In on Ga's site next to a vacancy of Ga in wurtzite GaN (P63mc) (charge 0, spin 3/2, about Cs symmetry, nucleus: Ga with 4 N at 1.92 to 1.95 Å, 5.2 Å from the atom with the most spin, mean of 2 alike) was studied in r²SCAN on HSE06 geometries, where its ⁶⁹Ga quadrupole coupling constant equals 10.3 MHz and its net unpaired spin inside the atomic Voronoi polyhedron equals -0.007 electrons.

Within DD-PBE0 on HSE06 geometries, a potassium dopant on a gallium site in beta-Ga₂O₃ (charge -1, spin 1/2, on the Ga site with 6 O at a mean 2.00 Å, about C1 symmetry, nucleus: Ga with 6 O at 1.93 to 2.08 Å, 3.26 Å from the atom with the most spin) (remark: this charge is never the stable one) is found to have a ⁶⁹Ga quadrupole coupling constant of 9.88 MHz and a net unpaired spin inside the atomic Voronoi polyhedron of -0.001 electrons.